Ba2CdB2O6 in C2/m, #12, +2% uniaxial strain along [010] by RS-DDH -> calculated band gap 6.21 eV
AuGaO2 in R-3m, #166, at 10 GPa by r2SCAN-L -> volume 11.6 Å³ per atom
YSc3Ga2N6 in P2/m, #10 by HISS -> calculated band gap 2.26 eV
RbBiTe2 in R-3m, #166 by vdW-DF2 -> volume 43.2 Å³ per atom